DFT-r2SCAN gives a Zn atom (bonded to 4 O; 3.45 Å from the defect) at an O vacancy holding one H (charge -1; as H on metal; the missing O was bonded to 2 In, 1 Ga and 1 Zn; nearest metals In at 1.3 Å, In at 2.1 Å, Ga at 2.3 Å, Zn at 2.7 Å and Ga at 3.4 Å) in a-InGaZnO₄ model prepared by cooling at 3 K/ps (remark: not checked against measurements; a learned potential made the glass; metals trap two of the electrons, and in HSE06 such forms are almost never as stable as charge +1; without the cell's charged background, about 0.2 eV higher per unit of positive charge; with the core hole its sign may differ) an initial-state contribution to the Zn 1s binding energy shift from the average over Zn atoms in the defect-free film of 0.14 eV and an initial-state chemical shift of the Zn 1s XPS binding energy from the same atom's defect-free value of -0.01 eV.